DFT results

clean Ru(0001), surface Ru atom (bonded to H and 9 Ru; level with the adsorbate-free surface's top heavy atom; one of 4 alike) beside reacted SiH2Cl2 (split into Cl2Si (on Ru) and 2 × H (on Ru)), coverage 0.99 × 10¹⁴ cm⁻² by RPBE ΔSCF on r2SCAN+rVV10 geometries (remark: its lab check passed, but had no case like this; other products may be lower) → Ru 3d5/2 BE (vs. E_F, one-point calibration to experiment) 279.69 eV, ΔBE(Ru 3d5/2) vs. the substrate peak -0.31 eV
bare RuAl(110), surface Ru atom (bonded to 6 Al and 4 Ru, and to Cl of the adsorbate; 0.1 Å above the adsorbate-free surface's top heavy atom; one of 3 alike) beside reacted TaCl5 (split into Cl4Ta (on Al and Ru) and Cl (on Al and Ru)), coverage 1.00 per nm² by RPBE ΔSCF on r2SCAN+rVV10 geometries (remark: its lab check passed, but had no case like this; its calibration, in a metal, may not carry over; other products may be lower) → Ru 3d5/2 BE (vs. E_F, one-point calibration to experiment) 278.72 eV